Calculated properties

Task: estimate the PET-OMat-S (machine-learned potential) result for FeGaSn (space group F-43m, cubic) (remark: not the ground state).
Answer: bulk modulus 49 GPa

Task: estimate the PBEsol result for Ba4Cu2AsP (space group P2/m, monoclinic).
Answer: bulk modulus 23 GPa